| compound | case | theory | minimum interatomic distance between O of the adsorbed molecule and Ru of the substrate surface [Å] | precursor Ru height above the top non-hydrogen atom of the undisturbed layer [Å] | net Bader charge of the adsorbed molecule [e] |
|---|---|---|---|---|---|
| bare Ru(0001) | RuO4 adsorbed on a full inhibitor layer of 1,2,4-triazole (bound by triazole → C2H3N3*; 3.8 per nm²), 1.57 nm² cell | r²SCAN+rVV10 | 2.14 | 0.8 | -1.37 |